Calculated properties

At the PBEsol level, RbTaO3 in Pm-3m (on the lattice of KTaO3) shows a mean electronic dielectric constant ε_∞ of 5.773, a long-wavelength refractive index n_∞ averaged over polarisation directions of 2.403 and a double refraction (n_e − n_o) of 0.000. At the GAM level, orthorhombic ZrSrO₃ in Pnma shows a mean electronic dielectric constant ε_∞ of 4.524 and a long-wavelength refractive index n_∞ averaged over polarisation directions of 2.127. According to AK13, cubic Ca₄Po₃Te in Pm3̄m (+3.6% isotropic strain within the (001) plane) has a mean electronic dielectric constant ε_∞ of 5.835 and a long-wavelength refractive index n_∞ averaged over polarisation directions of 2.416. According to r2SCAN+D3(BJ), RaSrPd2O6 in P3m1 has a mean electronic dielectric constant ε_∞ of 5.268 and a long-wavelength refractive index n_∞ averaged over polarisation directions of 2.295. According to r2SCAN, rhombohedral Al₂Ga₂BP₅ in R3m (+0.5% isotropic strain within the (101̄0) plane) (remark: doubtful) has a mean electronic dielectric constant ε_∞ of 8.716 and a long-wavelength refractive index n_∞ averaged over polarisation directions of 2.952. According to r2SCAN+D3(BJ), monoclinic ordered Cs₁.₂₅Rb₀.₇₅Te in Pm has a mean electronic dielectric constant ε_∞ of 3.727 and a long-wavelength refractive index n_∞ averaged over polarisation directions of 1.930. According to r2SCAN+D3(BJ), Cs3KH4O4 in P1 has a mean electronic dielectric constant ε_∞ of 2.664 and a long-wavelength refractive index n_∞ averaged over polarisation directions of 1.632. According to PBEsol, 2H-NiBaO₃ (+1.5% (101̄0) biaxial strain, out-of-plane dimension fixed) (remark: doubtful) has a mean electronic dielectric constant ε_∞ of 6.265 and a long-wavelength refractive index n_∞ averaged over polarisation directions of 2.503. According to r2SCAN, YScGeO5 in C2/c has a mean electronic dielectric constant ε_∞ of 3.793 and a long-wavelength refractive index n_∞ averaged over polarisation directions of 1.948. At the PBEsol level, orthorhombic Al₂Cd₂O₅ in Ima2 (keeping the Ca₂Al₂O₅ lattice) (remark: doubtful) shows a mean electronic dielectric constant ε_∞ of 4.389 and a long-wavelength refractive index n_∞ averaged over polarisation directions of 2.095. Experimentally, ZnTe (F-43m) has an electronic permittivity of 7.28 (sphalerite) and a refractive index of 3.01 (cubic, point group -43m, single crystal, at 616 nm). According to PBEsol, ZnTe in F-43m (remark: doubtful) has a mean electronic dielectric constant ε_∞ of 9.100 and a long-wavelength refractive index n_∞ averaged over polarisation directions of 3.017. According to r2SCAN, monoclinic Au₃Rb₂CsBr₆ in C2/m has a mean electronic dielectric constant ε_∞ of 2.304 and a long-wavelength refractive index n_∞ averaged over polarisation directions of 1.518. Experimentally, unstrained Ga2O3 (C2/m) has an electronic permittivity of 3.61 and a refractive index of 1.93. At the r2SCAN+D3(BJ)-ATM level, β-Ga₂O₃ (-1% isotropic strain within the (001) plane) shows a mean electronic dielectric constant ε_∞ of 3.761 and a long-wavelength refractive index n_∞ averaged over polarisation directions of 1.939. At the r2SCAN+D4 level, cubic ordered Al₀.₇₅In₀.₂₅N in P4̄3m shows a mean electronic dielectric constant ε_∞ of 4.863, a long-wavelength refractive index n_∞ averaged over polarisation directions of 2.205 and a double refraction (n_e − n_o) of 0.000. At the PBEsol level, monoclinic Cu₂SiS₃ in Cc (-1.5% isotropic strain within the (001) plane) (remark: doubtful) shows a mean electronic dielectric constant ε_∞ of 9.464 and a long-wavelength refractive index n_∞ averaged over polarisation directions of 3.076. According to PBEsol, Li2Ba2SbBi in P-6m2 (remark: doubtful) has a mean electronic dielectric constant ε_∞ of 11.74 and a long-wavelength refractive index n_∞ averaged over polarisation directions of 3.426. At the PBEsol+U level, rhombohedral ordered CoPSe₀.₂₅S₀.₇₅ in R3 shows a mean electronic dielectric constant ε_∞ of 17.91 and a long-wavelength refractive index n_∞ averaged over polarisation directions of 4.232. According to r2SCAN, RbKAuP in P21/m (remark: doubtful) has a mean electronic dielectric constant ε_∞ of 5.950 and a long-wavelength refractive index n_∞ averaged over polarisation directions of 2.439. At the PBEsol level, Zn3AsCl2I in Pm (remark: doubtful) shows a mean electronic dielectric constant ε_∞ of 5.292 and a long-wavelength refractive index n_∞ averaged over polarisation directions of 2.300. According to r2SCAN, monoclinic ordered Cs₁.₅Rb₀.₅CuAs₀.₅P₀.₅ in Pm (remark: doubtful) has a mean electronic dielectric constant ε_∞ of 6.109 and a long-wavelength refractive index n_∞ averaged over polarisation directions of 2.472. At the r2SCAN+D4 level, cubic BiBaK in F4̄3m shows a mean electronic dielectric constant ε_∞ of 6.053, a long-wavelength refractive index n_∞ averaged over polarisation directions of 2.460 and a double refraction (n_e − n_o) of 0.000. At the r2SCAN+D4 level, orthorhombic ordered Mg₀.₈Zn₀.₂S₀.₄Te₀.₆ in Imm2 shows a mean electronic dielectric constant ε_∞ of 5.021 and a long-wavelength refractive index n_∞ averaged over polarisation directions of 2.241. At the r2SCAN+D3(BJ) level, triclinic SnHf₃Zn₄O₁₂ in P1̄ shows a mean electronic dielectric constant ε_∞ of 4.534 and a long-wavelength refractive index n_∞ averaged over polarisation directions of 2.129. According to r2SCAN+D3(BJ), hexagonal GaInZn₄O₇ in P6₃/mmc (+2.4% (0001) biaxial strain, out-of-plane dimension fixed) has a mean electronic dielectric constant ε_∞ of 4.262 and a long-wavelength refractive index n_∞ averaged over polarisation directions of 2.064.